Cu7Si in Fm-3m, no. 225; r2SCAN-L; DOS within ~0.2 eV of E_F: 0.262 states/eV per atom
KBrCl2 in R-3m; vdW-DF2; computed VBM–CBM gap: 1.70 eV